Simulation summary

Task: estimate the r2SCAN result for Ta2Mo (Fmmm).
Answer: electron-phonon coupling constant λ 0.556 and electrons' mean free path at 300 K 6.889 nm